With HSE06 on r2SCAN geometries, we obtain for an O atom (bonded to 2 In and 1 Zn; 3.04 Å from the defect) at an O vacancy (charge +2; the missing O was bonded to 3 In; nearest metals In at 2.3 Å, In at 2.3 Å, In at 2.4 Å, Zn at 3.1 Å and In at 3.6 Å) in amorphous In-Zn-O with In:Zn = 2:1 (remark: such values missed their lab check; a learned potential made the glass) a quadrupole coupling C_Q of ¹⁷O of 4.47 MHz.
With binary-encounter-Bethe (BEB) theory on G0W0 levels//ωB97X-D3(BJ), we obtain for gaseous FeF(CO)2 (name: dicarbonylfluoroiron) (remark: not checked against measurements; a ground state's spin is unsure) a peak total electron-impact ionization cross section of 11.2 Å² and an electron energy at the peak of the ionization cross section of 104 eV.
With DFT (r2SCAN), we obtain for substitutional Cu (Si site) at the (111) twin boundary of NiSi in the MnP structure (with 0.88 solute atoms per square nanometre) (remark: not checked against measurements; the solute's site lies off the boundary plane) a segregation energy from the same sort of site in bulk NiSi (negative if bound) (most stable site) of 0.08 eV.
Calculations on the reaction Al-N + NH3 → Al-NH2 + H-N of one molecule with one Al-N bond in a-Al₃O₃N (scissile bond 2.04 Å, one site picked for a low-lying TS, Al reaction center bound to 1 O and 3 N, departing N bound to 4 Al at 107°, 110° and 112° from the scissile bond) with PBE0-D3(BJ) on r2SCAN+rVV10 geometries (remark: the same calculation in r2SCAN+rVV10 missed its lab check on reaction energies; a learned potential made the glass; other bonds change too; the search is unsure in glasses with a metal) yield a reaction energy (from the free gas and the empty glass, negative if favourable) of -0.11 eV.
Calculations on O-deficient site (V_O) with added N close to the a-HfO₂/a-SiO₂ interface (1.2 angstroms inside the HfO₂ (amorphous) from interface 1) with hybrid DFT (HSE06) (remark: one site in one model; this method missed its lab check) yield an isotropic N-14 hyperfine coupling of the atom with the most spin (charge state +3) of 17.2 MHz.
Calculations on CCHCHCHCHC adsorbed on Pt(111) with rev-vdW-DF2 yield a shortest bond from adsorbate C to surface Pt of 2.00 Å and a longest C-C bond length within the adsorbate of 1.42 Å.
Calculations on the SiH₂I₂* → SiHI₂* + H* reaction on CO-precovered (6.2 CO/nm²) RuSi(110) of CsCl type with Ru/Si termination (lateral cell area: 0.97 nm²) with rev-vdW-DF2 (remark: this method missed its lab check on clean surfaces' barriers) yield a reverse activation barrier from the separately adsorbed products of 1.02 eV and an energy of the transition state relative to the gas-phase reactant of -0.53 eV.
Calculations on the 102 O atoms in a-In–Ga–Zn–O with cation ratio In:Ga:Zn = 2:3:1 (quenched, defect-free, sample ID 5) with LAK on r2SCAN geometries (remark: such values missed their lab check; a learned potential made the glass) yield a mean size of the quadrupole coupling C_Q of ¹⁷O (over all) of 3.71 MHz, a mean size of the quadrupole coupling C_Q of ¹⁷O (over the 59 bonded to 3 metals) of 4.55 MHz and a mean size of the quadrupole coupling C_Q of ¹⁷O (over the 41 bonded to 4 metals) of 2.44 MHz.
Calculations on a free-standing (112) slab of tetragonal (P42/nmc) HfO₂ with 8 cation layers (indexed using lattice constants 3.6 × 3.6 × 5.2 Å, O-to-N exchange, 1 × (3 O out, 2 N in) per face per lateral cell of 36 Å²) with r2SCAN+rVV10 (remark: not checked against measurements; it may have no barrier to the lower form; only metastable) yield a mean bond length of N bound to 3 cations (at the surface) of 2.12 Å, a mean Bader charge of N bound to 3 cations (at the surface) of -1.75 e, a mean bond length of O bound to 3 cations (at the surface) of 2.10 Å, a mean Bader charge of O bound to 3 cations (at the surface) of -1.31 e, a mean bond length of O bound to 4 cations (at the surface) of 2.24 Å and a mean Bader charge of O bound to 4 cations (at the surface) of -1.35 e.
With PBEsol ΔSCF on HSE06 geometries, we obtain for a Si atom (bonded to 1 O at 1.66 Å and 3 Si at 2.34 to 2.40 Å; 5.3 Å from the defect's centre; 0.7 Å into the Si from the interface) at interstitial H (charge +1; 0.1 Å into the amorphous SiO2 from the interface) in a stack of SiO₂ film on the Si(110) substrate (remark: atoms' shifts narrowly missed their lab check; one small model of the interface; the frozen core made Si's shifts 12% too large in test molecules) a core-level Si 2p binding-energy shift (relative to the mean line inside the Si without the defect) of 1.10 eV, an initial-state part of the Si 2p shift (relative to the mean line inside the Si without the defect) of 0.76 eV and a final-state (screening) part of the Si 2p shift (relative to the mean line inside the Si without the defect) of 0.34 eV.
With hybrid DFT (HSE06), we obtain for a Te dopant on an O site in c-In₂O₃ (ground-state configuration in each charge state) (remark: not checked against measurements) a lowest principal value of the elastic dipole (positive if it expands the crystal) (charge 0) of 22.9 eV, a middle principal value of the elastic dipole (positive if it expands the crystal) (charge 0) of 26.2 eV and a highest principal value of the elastic dipole (positive if it expands the crystal) (charge 0) of 36.0 eV.
With HISS, we obtain for a Cl dopant on a S site in molybdenite (MoS₂) (P6₃/mmc, #194) (total spin moment of 0 μB in the +1 charge state and 1 μB in the 0 charge state) (remark: such values missed their lab check) an emission width at 0 K (electron capture at charge +1) of 0.07 eV and an emission width at 0 K (hole capture at charge 0) of 0.23 eV.
With r2SCAN with semicore states, we obtain for a Ga atom (bonded to 5 O at 1.86 to 2.04 Å) in amorphous Ga-Zn oxide (Ga:Zn = 1:1) (defect-free, quenched sample 7) (remark: such values missed their lab check; a learned potential made the glass) a quadrupole coupling C_Q of ⁷¹Ga of -12.9 MHz.
With HISS, we obtain for interstitial hydrogen near the interface between amorphous Al₂O₃ and the underlying amorphous SiO₂ (3.6 Å inside a-SiO₂ from interface 1, coordinated by 1 O (q = +1) or 1 Si (q = -1)) (remark: one site in one model; a metastable level in HSE06; its depth differs with its charge; the same calculation in HSE06 missed its lab check) a transition level above valence band of amorphous Al2O3 (+1/0) of 6.07 eV and a transition level above valence band of amorphous Al2O3 (0/-1) of 3.04 eV.
Calculations on a Ga atom (bonded to 4 O; 2.62 Å from the defect) (the higher in coupling of 2 such) at interstitial H (charge -1; as H on metal; nearest metals Zn at 1.7 Å, Ga at 1.7 Å, Ga at 2.6 Å, Ga at 2.6 Å and Ga at 3.3 Å) in amorphous Ga-Zn-O with Ga:Zn = 5:1 with DFT (r2SCAN) (remark: such values missed their lab check; a learned potential made the glass; usually not the lowest form at this charge; the sign means little, as η is near 1) yield a quadrupole coupling C_Q of ⁷¹Ga of 12.6 MHz and a field-gradient asymmetry η of 0.97.
Calculations on an O atom (bonded to 3 In and 1 Ga; 3.30 Å from the defect) at an O vacancy holding one H (charge +1; as H on metal; the missing O was bonded to 1 In, 1 Ga and 1 Zn; nearest metals Zn at 1.8 Å, In at 2.0 Å, Ga at 2.5 Å, Ga at 3.3 Å and In at 3.7 Å) in InGaZnO₄ quenched into the amorphous state at 3 K ps⁻¹ with HSE06 on r2SCAN geometries (remark: such values missed their lab check; a learned potential made the glass) yield a quadrupole coupling C_Q of ¹⁷O of 3.42 MHz.
Calculations on a Rh dopant on a Ti site in rutile (TiO₂) (charge +2, spin 3/2, about C2 symmetry, nucleus: O with 1 Rh at 1.82 Å and 2 Ti at 2.19 to 2.20 Å, 1.82 Å from the atom with the most spin, mean of 2 alike) with PBEsol on HSE06 geometries (remark: the ground state is unsure) yield an isotropic ¹⁷O hyperfine coupling a of -5.58 MHz, an axial ¹⁷O hyperfine coupling b (A∥ = a + 2b) of -13.1 MHz, a quadrupole coupling eQVzz/h of ¹⁷O of 1.69 MHz and a net spin on the atom (in its Voronoi cell) of 0.501 electrons.
With r2SCAN+rVV10 on rev-vdW-DF2 geometries, we obtain for an ordered monolayer of the thiol C6H5F9S (R-SH → RS* + ½ H2, R = 1H,1H,2H,2H-perfluorohexyl) on clean TiN(100) surface (remark: this kind of calculation missed its lab check) a packing density with the lowest energy per molecule (out of 2.8, 3.2 and 3.74) of 3.20 molecules/nm².
Calculations on the band of the symmetric C-H stretch of CH3 bonded to C (mixed with the symmetric C-H stretch of CH2 bonded to C and N; 2 modes per cell) at the reacting site after the step O-SiMe3* + SiH2(NEt2)2 → O-SiH2(NEt2)* + SiMe3(NEt2) (earlier: SiMe3(NMe2) binds at O-H and loses NMe2 as HNMe2) on α-cristobalite SiO2(101) with 4.9 single silanols per nm² (1.6 nm² cell) with rev-vdW-DF2 (remark: the product may have lower forms) yield a mean length of the stretching bonds of 1.102 Å.
With hybrid DFT (HSE06), we obtain for a C dopant on an Al site paired with a Cl dopant on an O site in alpha-Al₂O₃ (R3̄c, #167) (charge +1, spin 1/2, about C1 symmetry, nucleus: Cl with 3 Al at 2.13 to 2.27 Å and 1 C at 2.39 Å, part of the defect, 2.39 Å from the atom with the most spin) (remark: the isotropic part lacks core polarization; in a test radical the isotropic part was over 25% off the all-electron value) an isotropic ³⁵Cl hyperfine coupling a of 63.7 MHz and an axial ³⁵Cl hyperfine coupling b (A∥ = a + 2b) of 6.22 MHz.
Calculations on the sublimation 1/2 Mg2(NiPr2)2(tBu)2(s) → MgC10H23N(g) (molecular crystal, space group P21/c, Z = 4 in the primitive cell) with PBE0-D4//rev-vdW-DF2 (remark: the same calculation in rev-vdW-DF2 missed its lab check on differences between like compounds) yield a static sublimation energy (no vibrations) of 167.2 kJ/mol and a sublimation enthalpy at 298 K (estimated as the static energy minus 2RT) of 162.2 kJ/mol.
With PBEsol ΔSCF on r2SCAN+rVV10 geometries, we obtain for a C atom (in C12H10Co2O6; bonded to O and Co; one of 5 alike) of reacted dicobalt hexacarbonyl tert-butylacetylene (rearranged) on Mo(110)-(2×1) with 0.5 ML of O in threefold hollow sites (at a coverage of 0.55/nm²) (remark: its lab check passed, but had no case like this; other products may be lower) a core-level C 1s binding energy (from the Fermi level, calibrated to one measured line) of 286.72 eV.
Calculations on the Si–H bond of Si(GeH₃)₃–H, a SiGe cluster model, cleaved by OH⁻ with N(CH₃)₄⁺ in water (3 extra explicit H2O, [preassociated etchant] = 1 M, associative mechanism) with r2SCAN-D4/SMD//B3LYP-D4 (remark: this method missed its lab check; the change with temperature is unreliable) yield a log10 of the Eyring rate per bond in s⁻¹ (80 °C, 1 mol/L of preassociated etchant) of 0.4.
Calculations on the Langmuir–Hinshelwood reaction between Si₃H₈* and F* giving SiH₃SiH₂SiH₂* and HF* on Si-terminated HfSi(210) (axis convention b < c < a) with rev-vdW-DF2 (remark: the barrier may be too low, as DFT didn't follow the whole path) yield a Si-H distance in the transition state (breaking bond) of 2.23 Å, a H-F distance in the transition state (forming bond) of 1.18 Å, a magnitude of the transition state's imaginary frequency (rigid slab) of 1025 cm-1, a net Bader charge on the adsorbate in the transition state of -1.36 e and a zero-point correction to the forward barrier of -0.11 eV.
With RPBE on r2SCAN geometries, we obtain for Fe at an interstitial site in zirconium nitride ZrN (Fm3̄m, #225) (remark: not checked against measurements) a solution energy (against bulk Fe) of 6.28 eV.
Calculations on an O dopant on an As site paired with a missing As atom in zincblende GaAs (total spin moment of 0 μB in the 0 charge state and 1 μB in the -1 charge state) with HISS (remark: one charge is never the lowest (negative U); the same atoms are lower as another defect; such values missed their lab check) yield an emission width at 0 K (hole capture at charge -1) of 0.18 eV.
Calculations on cleavage through a sheet of Nb on Ir sites in the (111) plane of Ir (Fm3̄m, #225) (Nb areal density 3.91 nm⁻², i.e. 1 per 4 in-plane primitive cells, uncharged cell, interlayer spacing 2.22 Å at the cut) with DFT (r2SCAN) (remark: this method missed its lab check) yield a change in the relaxed work of separation per Nb atom (its segregation energy from the crystal to the new surface, negative if it embrittles) of 0.23 eV and a relative change in the relaxed work of separation (from the pure crystal's) of 2.9 %.
With r2SCAN ΔSCF on r2SCAN+rVV10 geometries, we obtain for a Xe atom (no bond to the surface) of reacted XeF2 (split into Xe (with no bond to the surface) and 2 × F (on La)) on La₂O₃(0001) (hexagonal, hydroxylated, 10.0 OH/nm²) (at a coverage of 0.83/nm²) (remark: its lab check passed, but had no case like this; one of several forms of this termination; the surface is metastable, as it has a lower form; other products may be lower; a little less sure, as it converged slowly) a core-level Xe 3d5/2 binding energy (from the vacuum level of the adsorbate-free surface, calibrated to one measured line) of 674.68 eV.
Calculations on an ordered monolayer of the silanetriol C2H8O3Si (O-H* + R-Si(OH)3 → O-Si(OH)2R* + H2O, R = ethyl) on 4H-SiC(0001) surface with 1 ML OH (one per outermost Si atom) (surface density 4.88 molecules per nm², 2 in each cell) with r2SCAN+rVV10 on rev-vdW-DF2 geometries (remark: not checked against measurements; on the hexagonally stacked one of this polytype's two terraces; the silanes aren't cross-linked) yield a reaction energy per molecule (from the uncoated surface and the gas, negative if favourable) of -0.07 eV.
Calculations on the conversion of aqueous [Bi(C₂H₇O₇P₂)(H₂O)₇]²⁺ to [Bi(C₂H₆O₇P₂)(H₂O)₆]⁺ and H⁺ accompanied by loss of one H₂O (ligand, in any protonation state: 1-hydroxyethane-1,1-diphosphonate) with LC-ωPBE-D3(BJ)/SMD//B3LYP-D4 with no outer waters and a literature proton hydration energy (remark: the same calculation in ωB97M-V/SMD missed its lab check; the method's mean absolute error on like measurements is 4.1 log units) yield a pKa at 25 °C of -4.1.
With r2SCAN+rVV10, we obtain for a 5-atom Mg cluster on Ta(110) (lowest form found, unreacted with the surface) (remark: this method missed its lab check) a binding energy per atom against isolated adatoms (positive if bound) of -0.04 eV, an energy per atom relative to the bulk metal of -0.51 eV, a binding energy per atom against free atoms (positive if bound) of 2.32 eV and an energy to split into adsorbed clusters of 3 and 2 atoms of 0.01 eV.
Calculations on the lithium fluoride LiF (Fm3̄m, #225) (sheared along [110] on (001), cell otherwise free to relax) with RPBE yield a true shear stress (at 1.4% shear strain) of 0.80 GPa, a true shear stress (at 3.5% shear strain) of 1.97 GPa, a true shear stress (at 7% shear strain) of 3.84 GPa, a true shear stress (at 10.5% shear strain) of 5.44 GPa, a true shear stress (at 14% shear strain) of 6.63 GPa and a true shear stress (at 15.8% shear strain) of 6.96 GPa.